r2SCAN+rVV10 predicts that a polar o-phase (Pca21) HfO₂ (011) film with 12 layers of metal ions and vacuum on both sides (polar axis c, with 3 H2O taken up on each face and 1 × (H⁺ taken off on the positive face and H⁺ added on the negative face) per 37 Å² cell) (remark: not checked against measurements) has a surface stress along the 5.22 Å cell edge (tensile positive) of -0.62 N/m, a surface stress perpendicular to the 5.22 Å cell edge (tensile positive) of 1.19 N/m and an absolute value of the shear surface stress τxy with x parallel to the 5.22 Å lattice vector of 0.02 N/m.